When an O atom (bonded to 1 Si at 1.62 Å and 1 Hf at 1.98 Å with an angle of 139°; bonded to the added Hf; 2.4 Å into the amorphous SiO2 from the interface) at interstitial Hf (charge 0; 1.1 Å into the amorphous SiO2 from the interface) in a stack of monoclinic-phase (001) HfO2 on top of a-SiO2 is calculated with r2SCAN ΔSCF on HSE06 geometries (remark: atoms' shifts narrowly missed their lab check; one small model of the interface; includes a wider rearrangement of the stack; atoms move off their sites), the core-level O 1s binding-energy shift (relative to the same atom without the defect) is -1.51 eV.

We ran rev-vdW-DF2 on a (102)-oriented surface of platinum monosilicide (PtSi) (Pnma) (outer planes as cut: Si/Si/Pt/Si at depths of 0.0/0.1/0.3/0.4 Å, axes: 5.7 × 3.6 × 6.0 Å) (remark: not checked against measurements) and found that its work function is 5.16 eV. Experimentally, PtSi (Pnma) has a work function of 5.4 eV (300 K).

When the gas-phase dissociation RhH(CO)⁺ → RhH + CO⁺ is calculated with ωB97M-V//ωB97X-D3(BJ) (remark: not checked against measurements), the dissociation energy at 0 K is 8.03 eV.

When a C atom (bonded to 2 H, C and Si) of intact adsorbed (3-aminopropyl)triethoxysilane on OH-terminated m-HfO2(-111) (terminal OH: 2.3 nm⁻², bridging OH: 2.3 nm⁻²) (coverage 0.76 per nm²) is calculated with PBEsol ΔSCF on r2SCAN+rVV10 geometries (remark: not checked against measurements; partly dissociated, with a bond stretched by over 18%; a bond of the surface opens), the core-level C 1s binding-energy shift (relative to C bonded to 2 H, C and Si in gaseous APTES) is -0.77 eV.

When tetragonal (P42/nmc) ZrO2 with Y on 3.12% of the cation sites and Nb on 3.12% of the cation sites (stress-free, one quasi-random Zr30YNbO64 cell) is calculated with PBEsol (remark: the same calculation in r2SCAN+rVV10 missed its lab check), the energy relative to the polar Pca21 phase is 20.2 meV per formula unit.

We ran r2SCAN-D4//ωB97X-D3(BJ) on gaseous SiO2 (name: silicon dioxide) (remark: not checked against measurements) and found that its vertical electron affinity is 1.57 eV, its adiabatic electron affinity is 2.15 eV and its anion vertical detachment energy is 2.85 eV.

When CuIrB (Fdd2) (r2SCAN structure, axes c < a < b) is calculated with HSE06 + Boltzmann transport with a constant mean free path (remark: not checked against measurements), the transverse orbital magnetoresistance Δρ/ρ (averaged over three axes, with field times mean free path at 100 T nm) is 2.6 %, the transverse orbital magnetoresistance Δρ/ρ (averaged over three axes, with field times mean free path at 1000 T nm) is 73 %, the longitudinal orbital magnetoresistance Δρ/ρ (averaged over three axes, with field times mean free path at 100 T nm) is 1.3 % and the longitudinal orbital magnetoresistance Δρ/ρ (averaged over three axes, with field times mean free path at 1000 T nm) is 21 %.

We ran B3LYP-D4/C-PCM on the second transition state in the aqueous oxidation of the Ge-H bond of Ge(SiH3)F2-H (a cluster model of SiGe) by H2O2 (3 further explicit waters, etchant at 1 mol/L, multistep oxidation; at this point: H-O forms, Ge-H breaks and O-O breaks) and found that its Ge-H distance (bond to the leaving group) is 1.625 Å and its magnitude of the imaginary frequency is 753 cm-1.

When the reaction CoCp(CO)2 → CoCp(CO)2* (between the inhibitors; CoCp(CO)2 = dicarbonyl(cyclopentadienyl)cobalt) at a full inhibitor layer of bis(dimethylamino)dimethylsilane (bound by SiMe2(NMe2)2 → SiC6H17N2* + ½ H2; 1.9 per nm²) on clean Ru(0001) surface (1.57 nm² cell, gas at 10 Pa) is calculated with transition-state theory on r2SCAN+rVV10 (remark: not checked against measurements; from a constrained structure, not a true saddle; the inhibitors move aside, over an unknown barrier; the top may be a constrained point on the way into the layer; with estimated vibrations), the log10 of the prefactor of the reaction from the adsorbed state in s⁻¹ (250 °C) is 12.1 and the log10 of the rate constant of the reaction from the adsorbed state in s⁻¹ (250 °C) is 9.4.

We ran r2SCAN-D4//ωB97X-D3(BJ) on the gas-phase ion-pair formation e⁻ + nHexNH2 → CH3CH2CH2CH2CH2CHNH2⁺ + H⁻ + e⁻ (parent molecule: hexylamine) (remark: not checked against measurements) and found that its thermochemical threshold energy at 0 K is 8.57 eV.

When gallium-site mercury (Hg(Ga)) in indium gallium zinc oxide (InGaZnO4) (P2/m) (Ga and Zn ordered in rows, charge 0, spin 1/2, about Cs symmetry, nucleus: Zn with 5 O at 1.98 to 2.18 Å, 2.07 Å from the atom with the most spin, mean of 2 alike) is calculated with HSE06 (remark: the isotropic part lacks core polarization), the principal ⁶⁷Zn hyperfine value (smallest in size) is -6.55 MHz, the principal ⁶⁷Zn hyperfine value (middle in size) is -7.47 MHz and the principal ⁶⁷Zn hyperfine value (largest in size) is -7.61 MHz.

When a substitutional Hf impurity at a lattice site 1.8 Å beneath the (100) surface of Rh is calculated with rev-vdW-DF2 (remark: this method missed its lab check on pure metals), the substitution energy (Hf taken from solid Hf, Rh returned to solid Rh) is -2.74 eV and the segregation energy (from the like site 3.7 Å deep, negative if this site is favored) is -0.45 eV.

We ran CCSD(T)//PBE0-D3(BJ) on the gas-phase reaction ZnMe(iBu) → ZnHMe + Me2C=CH2 (remark: not checked against measurements) and found that its reaction enthalpy at 298 K is 97.4 kJ/mol.

When an isolated slab with 8 metal-atom layers built from bulk P42/nmc ZrO2 in the (112) orientation (indexed on a 3.6 × 3.6 × 5.2 Å cell, at +3% biaxial strain, bare) is calculated with r2SCAN+rVV10 (remark: not checked against measurements; it may have no barrier to the lower form; only metastable; the k-mesh can miss a band edge), the ionisation energy (mean of both faces) is 5.96 eV, the electron affinity (mean of both faces) is 1.93 eV and the calculated band gap (counting any surface states) is 4.03 eV.

We ran HSE06 on interstitial Mo in wurtzite GaN (P63mc) (in its lowest form at each charge) (remark: not checked against measurements) and found that its change in formation energy at a hydrostatic volume change of -1.5% (charge +1, Fermi level at the valence band top) is 326 meV, its change in formation energy at a hydrostatic volume change of +1.5% (charge +1, Fermi level at the valence band top) is -316 meV, its change in formation energy at -2% biaxial strain in the (001) plane (charge +1, Fermi level at the valence band top) is 820 meV, its change in formation energy at +2% biaxial strain in the (001) plane (charge +1, Fermi level at the valence band top) is -734 meV, its change in formation energy at -1% strain under uniaxial stress along [100] in the most favourable orientation (charge +1, Fermi level at the valence band top) is 181 meV and its change in formation energy at +1% strain under uniaxial stress along [100] in the most favourable orientation (charge +1, Fermi level at the valence band top) is -113 meV.

We ran vdW-DF2 on SiMe3(OH) adsorbed on bare Mo(110) (coverage 0.89 per nm², intact) (remark: the same calculation in r2SCAN+rVV10 missed its lab check) and found that its adsorption energy (negative if bound) is -0.79 eV.

When the aqueous reaction between the OH⁻ anion and Si(SiH3)3-H (a cluster analogue of silicon) that breaks the Si–H bond (3 further explicit waters, etchant at 1 mol/L, associative path) is calculated with PBE0-D3(BJ)/SMD//B3LYP-D4 (remark: this method missed its lab check; the change with temperature is unreliable), the log10 of the Eyring rate per bond in s⁻¹ (80 °C, 1 mol/L of etchant) is 1.0.

We ran transition-state theory on rev-vdW-DF2//r2SCAN+rVV10 on the reaction O-H* + MoOCl4 → O-MoCl4(OH)* on amorphous MoO3 with 4.1 OH per nm² (a model of molybdenum's native oxide) (1.46 nm² cell, gas at 10 Pa) (remark: this method missed its lab check on sticking probabilities; an upper limit; from a constrained structure, not a true saddle; one patch of a glass that a learned potential made; the product can fall back, so it assumes a further step that takes 1 s; with estimated vibrations) and found that its log10 of the net rate per site in s⁻¹, ignoring competing reactions (150 °C) is -15.1, its log10 of the net rate per site in s⁻¹, ignoring competing reactions (250 °C) is -14.8, its log10 of the net rate per site in s⁻¹, ignoring competing reactions (350 °C) is -14.6 and its log10 of the net rate per site in s⁻¹, ignoring competing reactions (450 °C) is -14.5.

We ran PBEsol on r2SCAN geometries on tungsten diffusion via vacancies in tantalum heminitride (Ta2N) (P-31m) (on Ta's site, paired with a vacancy of Ta) (remark: the same calculation in r2SCAN missed its lab check) and found that its activation energy of diffusion at a fixed vacancy concentration is 3.61 eV.

We ran r2SCAN+rVV10//rev-vdW-DF2 on the decomposition of adsorbed SiF4 to adsorbed SiF3 and adsorbed F on silicon-terminated tetragonal MoSi2(112) with 7.3 extra silicon atoms preadsorbed per square nanometer (1.24 nm² cell) (remark: the same calculation in rev-vdW-DF2 missed its lab check on clean surfaces' barriers; the search may have missed a lower arrangement of the layer) and found that its activation barrier from the adsorbed reactant is 0.66 eV, its energy of the transition state relative to the gas-phase reactant is 0.35 eV and its energy of the transition state less that on the clean surface, both relative to the gas is -0.30 eV.

We ran transition-state theory on optB88-vdW//r2SCAN+rVV10 on the reaction O-[C5H13O2Si]* + HfCl4 → O-HfCl3* + [C5H13O2Si]Cl at a full inhibitor layer of trimethoxy(propyl)silane (bound by Si(nPr)(OMe)3 + H* → SiC5H13O2* + CH4O; 2.8 per nm²) on amorphous SiO2 surface bearing 4.1 OH groups per nm² (1.45 nm² cell, gas at 10 Pa) (remark: not checked against measurements; one patch of a glass that a learned potential made; the slab has a lower form; with estimated vibrations) and found that its log10 of the net rate per site in s⁻¹, ignoring competing reactions (150 °C) is -23.0, its log10 of the net rate per site in s⁻¹, ignoring competing reactions (250 °C) is -19.0 and its log10 of the net rate per site in s⁻¹, ignoring competing reactions (350 °C) is -16.2.

We ran RPBE-D3//r2SCAN+rVV10 on the SiBr4 adsorption complex on Si0.5Ge0.5(100)-(2x1) at an hydrogen coverage of one atom per dimer atom (coverage 0.82 per nm², intact) (remark: not checked against measurements; one random arrangement of the alloy) and found that its adsorption energy (negative if bound) is -0.41 eV.

When gaseous InH3 (name: indium trihydride) is calculated with ωB97M-V//ωB97X-D3(BJ), the H 1s share of the orbital emptied by vertical ionization is 67 %, the In 5p share of the orbital emptied by vertical ionization is 27 % and the root-mean-square radius of the orbital emptied by vertical ionization is 1.8 Å.

We ran r2SCAN ΔSCF on r2SCAN+rVV10 geometries on a C atom (in C4H10Ga; bonded to 3 H and C; one of 2 alike) of reacted GaEt3 (split into C4H10Ga (on Co) and C2H5 (on Co)) on clean Co(0001) surface (coverage 1.19 per nm²) (remark: not checked against measurements; other products may be lower) and found that its core-level C 1s binding-energy shift (relative to C bonded to 3 H and C in gaseous GaEt3, after adding the adsorbate-free surface's work function) is -0.93 eV, its initial-state part of the C 1s shift (relative to C bonded to 3 H and C in gaseous GaEt3, after adding the adsorbate-free surface's work function) is 0.99 eV and its final-state (screening) part of the C 1s shift (relative to C bonded to 3 H and C in gaseous GaEt3, after adding the adsorbate-free surface's work function) is -1.92 eV.